DFT results

Formula; System; Functional; Result
intermediate in the gas-phase ligand metathesis RhCl(PF₃)₂ + SiH(CH₃)₃ → RhH(PF₃)₂ + SiCl(CH₃)₃; singlet, whose only reacting bonds are the old Rh-Cl and the new Rh-H; ωB97X-D3(BJ); "Rh-Cl bond length (bond that breaks during the reaction) 2.31 angstrom; Mayer bond order of the Rh–Cl bond broken in the reaction 0.89; Si-H bond length (bond that breaks during the reaction) 2.72 angstrom; Mayer bond order of the Si–H bond broken in the reaction 0.03; Rh–H separation for the bond created by the reaction 1.58 angstrom; Mayer bond order of the Rh–H bond formed in the reaction 0.82"
pre-reactive complex for the protonolysis reaction Rh(CH₃O)₂Cl + CH₃OH → Rh(CH₃O)₃ + HCl in the gas phase; singlet; ωB97X-D3(BJ); "Rh-Cl bond length (bond that breaks during the reaction) 2.23 angstrom; Mayer bond order of the Rh–Cl bond broken in the reaction 0.92; H-O bond length (bond that breaks during the reaction) 0.97 angstrom; Mayer bond order of the H–O bond broken in the reaction 0.92; Rh–O separation for the bond created by the reaction 2.17 angstrom; Mayer bond order of the Rh–O bond formed in the reaction 0.33"
intermediate in the gas-phase ligand metathesis RhCl₃ + BBr₃ → RhBrCl₂ + BBr₂Cl; singlet, with both the old and the new bonds; ωB97X-D3(BJ); "Rh-Cl bond length (bond that breaks during the reaction) 2.49 angstrom; Mayer bond order of the Rh–Cl bond broken in the reaction 0.43; B-Br bond length (bond that breaks during the reaction) 2.12 angstrom; Mayer bond order of the B–Br bond broken in the reaction 0.78; Rh–Br separation for the bond created by the reaction 2.36 angstrom; Mayer bond order of the Rh–Br bond formed in the reaction 0.87"
the gas-phase protolysis RhH(PF3)4 + HCl → RhCl(PF3)4 + H2; -; ωB97X-D3(BJ); "Rh-Cl distance (new bond, first product) 2.37 angstrom; Mayer bond order of the new Rh-Cl bond in the first product 0.80; charge on Rh in the first product from Hirshfeld population analysis 0.02 e; length of the hydrogen–hydrogen bond formed in the second reaction product 0.76 angstrom; H–H Mayer bond order (newly formed bond, second product) 1.00"
ligand redistribution Rh(CH₃)₂Cl(g) + Al(CH₃)₃(g) → Rh(CH₃)₃(g) + Al(CH₃)₂Cl(g); -; ωB97X-D3(BJ); "first reactant's reacting Rh–Cl bond length 2.19 angstrom; Mayer bond order of the first reactant's reacting rhodium–chlorine bond 1.00; Hirshfeld atomic charge on rhodium in reactant 1 0.41 e; Al–C interatomic distance for the bond undergoing reaction in the second reactant 1.96 angstrom; Mayer bond index for the Al-C bond that reacts in the second reactant 1.05; Hirshfeld (stockholder) charge of aluminum in the second reactant 0.59 e"
the product complex of the gas-phase protolysis RhCl3 + HBr → RhBrCl2 + HCl; singlet; ωB97X-D3(BJ); "Rh-Cl bond length (bond that breaks during the reaction) 2.49 angstrom; Mayer bond order of the Rh–Cl bond broken in the reaction 0.43; H-Br bond length (bond that breaks during the reaction) 3.77 angstrom; Mayer bond order of the H–Br bond broken in the reaction 0.00; Rh–Br separation for the bond created by the reaction 2.32 angstrom; Mayer bond order of the Rh–Br bond formed in the reaction 1.09"